Simulation summary

## Cs4NaLiCo2F12 [R3m]
PBE0 results
remark: doubtful: it includes the strain energy of another functional's geometry
ΔH_mix relative to Cs2NaCoF6 (R-3m) and Cs2LiCoF6 (R-3m): -29.86 meV/atom